{"compound": "tetragonal Al1 B1 Ga2 P4", "space_group": "I-42m", "method": "r2SCAN-L", "computed Eg^dir [eV]": 1.430}
{"compound": "tetragonal ordered MgSe₀.₂₅Te₀.₇₅", "space_group": "I-42m", "system": "+1.6% biaxial strain in the (001) plane, other dimensions held", "method": "rMGGAC", "computed Eg^dir [eV]": 3.446}